First-principles data

With r2SCAN, we obtain for a free-standing 4.04 nm thick (110) film of cubic W [Im-3m] (18-monolayer film, J ∥ [001], 300 K) (remark: not checked against measurements) a ballistic conductance per unit width at E − EF = -0.2 eV of 47.0 G₀/nm, a ballistic conductance per unit width at E − EF = -0.1 eV of 46.9 G₀/nm, a ballistic conductance per unit width at E − EF = +0.1 eV of 50.7 G₀/nm and a ballistic conductance per unit width at E − EF = +0.2 eV of 55.3 G₀/nm.